Crystal; Symmetry; System; Method; Computed band gap [eV]
NiAgCu5; R3m; +1% biaxial strain in the (0001) plane; HSE06; 0.00
La2RhPt3Sn4; P-4m2; at 4 GPa; r2SCAN; 0.00